DFT results

When an O atom (neighbours Ga at 1.84 Å (which has 4 O), Ga at 1.85 Å (4 O), Zn at 2.05 Å (5 O); 3.44 Å from the defect) at an O vacancy (charge 0; the missing O was bonded to 2 In and 1 Ga; nearest metals In at 1.5 Å, In at 2.0 Å, Ga at 2.9 Å, Ga at 3.2 Å and In at 3.2 Å) in amorphous InGaZnO4 of low density (5.53 g/cm³) is calculated with HSE06 on r²SCAN geometries (remark: such values missed their lab check; a learned potential made the glass), the nuclear quadrupole coupling constant C_Q of ¹⁷O is -5.16 MHz and the asymmetry parameter η of the electric field gradient tensor is 0.83.